First-principles data

Calculations on Hf4Os2Al3In3 (#187) (1 + 1 superlattice) with r2SCAN meta-GGA yield a calculated band gap of 0.00 eV.
Calculations on MgPb2SnSe2S2 (#11) (2 + 2 superlattice) with HSE06 hybrid DFT yield a calculated band gap of 0.87 eV.
Calculations on NaLiSc2S4 (#156) (3 + 3 superlattice) with revM11 yield a calculated band gap of 7.89 eV.
With SCAN+rVV10, we obtain for Ti3Ge (#223) a calculated band gap of 0.00 eV.
With HSE06 hybrid DFT, we obtain for Mn2Cu5Ni5 (#26) (2 + 2 superlattice) a calculated band gap of 0.00 eV.
Calculations on K6OSe2 (#164) with DFT (PBEsol) yield a calculated band gap of 1.65 eV.
Calculations on ZrTaC2 (#166) (1 + 1 superlattice) with HSE06 hybrid DFT yield a calculated band gap of 0.00 eV.
Calculations on L10 CoPt (P4/mmm) with r2SCAN meta-GGA yield a calculated band gap of 0.00 eV. In experiments on CoPt (phase not stated), the band gap is 0 eV (metallic, no gap).